Calculated properties

the 180° domain wall on (100) in polar orthorhombic (Pca21) HfO2, with the tetragonal pattern kept and the polar layers shifted by half a cell, strained across the polar axis by -3% along a and 0% along b; HSE06 on r²SCAN+rVV10 geometries (remark: not checked against measurements); calculated band gap (of a single domain, on the supercell's k-mesh) 6.06 eV; calculated band gap (with the walls, on the supercell's k-mesh) 5.98 eV; valence band edge relative to a single domain's 0.07 eV; conduction band edge relative to a single domain's -0.01 eV
Ga-substituted m-phase ZrO$_{2}$ (P21/c) with a Ga cation fraction of 12.5% and a compensating O-vacancy fraction of 3.12%, 0 GPa, Zr$_{28}$Ga$_{4}$O$_{62}$ quasirandom supercell, single configuration; HSE06 on r²SCAN+rVV10 geometries (remark: not checked against measurements); calculated band gap (counting any defect levels) 5.19 eV